Computed values

PaAl3 (P63/mmc), partner: Mg(0001)
functional: r2SCAN+rVV10
work of adhesion to Mg(0001) by r2SCAN+rVV10: 1.93 J/m²
wetting ratio with Mg(0001) by r2SCAN+rVV10: 1.36
energy of the interface with Mg(0001) by r2SCAN+rVV10: 0.42 J/m²

X2 phase Y2SiO5
functional: r2SCAN+rVV10
work of adhesion to Mg(0001) by r2SCAN+rVV10: 0.71 J/m²
energy of the interface with Mg(0001) by r2SCAN+rVV10: 1.28 J/m²
wetting ratio with Mg(0001) by r2SCAN+rVV10: 0.50

Hf2BSb (P63/mmc, No. 194), partner: Mg(0001)
functional: r2SCAN+rVV10
work of adhesion to Mg(0001) by r2SCAN+rVV10: 2.41 J/m²

Y2CTe (P63/mmc), partner: Mg(0001)
functional: r2SCAN+rVV10
work of adhesion to Mg(0001) by r2SCAN+rVV10: 0.57 J/m²
wetting ratio with Mg(0001) by r2SCAN+rVV10: 0.40
energy of the interface with Mg(0001) by r2SCAN+rVV10: 1.09 J/m²